DFT results

RbLiTiF6 in P312; r²SCAN; G-modulus: 13 GPa; E: 35 GPa
monoclinic double perovskite strontium yttrium niobate; r²SCANh, of the electrons alone, at long wavelengths; Δn: 0.010; refractive index (RI): 2.009
AgInSeS in I212121, temperature: 300; PET-MAD, anharmonic (SCPH), on a structure that the potential relaxed and DFT didn't; lattice anharmonicity σ at 300 K (SCPH with a machine-learned force field, zero-point effects omitted): 0.31
delafossite LaCuO2; r²SCAN; calculated Kane energy EP of the lowest direct interband transition: 0.21 eV
GeTe (germanium telluride) in Pnma; r²SCAN+rVV10; enthalpy of formation: -0.01 eV/atom [experiment: GeTe (R3m): formation enthalpy = -7.8 kcal/mol (298 K)]
MgAl2Ge2O8 in P-1; r²SCAN+rVV10; maximum acousto-optical figure of merit n⁶p²/(ρv³) for longitudinal sound waves: 0.78 10⁻¹⁵ s³/kg; highest value of the Brillouin figure n⁷p²/(ρv): 34.4 10⁻⁹ m² s/kg; pressure derivative of the average refractive index (dn/dP): 2.24 10⁻³ per GPa; maximum stress-optic coefficient: 5.37 per TPa
Zr3Cd2O in P4132; r²SCAN+rVV10; G-modulus: 73 GPa; E: 184 GPa
CuGe2As3 in Cc; r²SCAN; density ρ: 5.46 g/cm3; decomposition energy (negative if stable): -12 meV atom⁻¹; E_coh per atom: 3.44 eV/atom; density of states at the Fermi energy: 0.03 per eV per atom
MgGa2SiN4 in Pmn21; an independent-particle absorption spectrum (r²SCAN, shifted to G0W0's gap) (remark: by direct transitions alone, 0.12 eV above the indirect gap); photon energy at which the absorption coefficient reaches 1 μm⁻¹: 5.06 eV
Sb4Te3 in R-3m; r²SCAN+rVV10, at 300 K with vibrations; r2SCAN volume at 300 K including vibrational effects: 32.63 A^3/atom
Fe3Ga2 in R-3m; r²SCAN; maximum atomic magnetic moment μ_max: 2.42 μ_B; magnetization: 1.11 T; absolute spin polarisation at the Fermi level: 35 %; lowest energy among non-FM spin configurations, referenced to FM: 13 meV per magnetic atom
Co3Al3Si4 in Im-3m; isotropic Eliashberg theory in r²SCAN; isotropic Eliashberg Tc: 0.0 K